[DD-PBE0 on HSE06 geometries] monoclinic hafnium oxide (P21/c), C_O–La_Hf center, charge 0, spin 1/2, on the O site with 4 Hf at a mean 2.20 Å, about C1 symmetry, nucleus: Hf with 6 O at 2.02 to 2.21 Å and 1 C at 2.49 Å, 2.49 Å from the atom with the most spin (remark: the isotropic part lacks core polarization): isotropic hyperfine coupling constant of ¹⁷⁷Hf = 79.8 MHz, ¹⁷⁷Hf dipolar HFC A_dip (A∥ = A_iso + 2A_dip) = 12.0 MHz
[HSE06 hybrid DFT] ordered Hf0.5Zr0.5O2 (Pc), C_O–Ti_Hf center, polar orthorhombic phase, Hf and Zr in alternate (001) planes, charge -1, spin 1/2, on the O site with 2 Hf and 1 Zr at a mean 2.11 Å, about C1 symmetry, nucleus: Hf with 6 O at 2.04 to 2.27 Å and 1 C at 2.25 Å, 2.25 Å from the atom with the most spin (remark: hardly checked against measurements for such a metal; this charge is never the stable one; the isotropic part lacks core polarization): isotropic hyperfine coupling constant of ¹⁷⁷Hf = -6.14 MHz, ¹⁷⁷Hf dipolar HFC A_dip (A∥ = A_iso + 2A_dip) = 0.82 MHz